r2SCAN+rVV10 run on Ag₂AsRbS₄ (I222) finished: calculated bandgap energy = 0.93 eV
r²SCAN run on Gd₃Lu₂PbPt₂ (I4̄2m), Hᵢ finished: binding energy (BE) of one additional H atom = 1.15 eV, partial atomic volume of a single added H atom = -0.4 Å^3, net cell magnetic moment change ΔM for one added H atom = 0.18 Bohr magnetons